crystal; space group; theory; volume per atom [Å³ per atom]
CeYCo4Si4; C2/m, #12; PET-OMat-S (machine-learned potential); 14.9